{"compound": "PtVSe4", "space_group": "C2/m, #12", "system": "2D sheet, 1L", "method": "rVV10", "maximum local spin moment [μ_B]": 1.083}
{"compound": "MnBa2As2O8", "space_group": "P-1, #2", "method": "r2SCAN+rVV10", "remark": "doubtful: it relaxed to a cell whose proportions differ from the given one's by over 8%", "maximum local spin moment [μ_B]": 4.286}
{"compound": "(100)-oriented MnCaCsCl6 surface", "space_group": "C2, #5", "system": "t_film = 6.9 Å", "method": "r²SCAN", "maximum local spin moment [μ_B]": 3.669}
{"compound": "(100)-oriented NbVO4 surface", "space_group": "Cmm2, #35", "system": "t_film = 9.9 Å", "method": "GGA-PBEsol", "remark": "doubtful", "maximum local spin moment [μ_B]": 1.573}
{"compound": "V5KS8", "space_group": "C2/m, #12", "method": "HSE", "remark": "doubtful", "maximum local spin moment [μ_B]": 1.744}
{"compound": "(100)-oriented CuBa2Ge2O7 surface", "space_group": "P-421m, #113", "system": "t_film = 4.2 Å", "method": "SOGGA", "maximum local spin moment [μ_B]": 0.518}
{"compound": "NdTe", "system": "(001) film, about 10 Å thick, with Mn for the outermost Nd", "method": "PBEsol+SOC", "maximum local spin moment [μ_B]": 4.309, "maximum absolute site-resolved orbital moment m_orb [μ_B]": 3.072}
{"compound": "CoC14N2H18O5", "space_group": "Pm, #6", "method": "LDA", "maximum local spin moment [μ_B]": 2.496}